Within r2SCAN meta-GGA, LiGdHfO4 in Pbcm is found to have a mass per unit volume of 7.39 g/cm3, an E_hull (compound itself excluded from the hull) of 59 meV atom⁻¹ and a crystal binding energy relative to isolated atoms of 6.72 eV per atom.
Within r2SCAN meta-GGA, potassium cyanide (KCN) in P6_3mc is found to have a mass per unit volume of 1.17 g/cm3, an E_hull (compound itself excluded from the hull) of 196 meV atom⁻¹ and a crystal binding energy relative to isolated atoms of 4.72 eV per atom. Experiment gives KCN (cubic, Fm-3m) a density of 1.55 g/cm³ (298 K).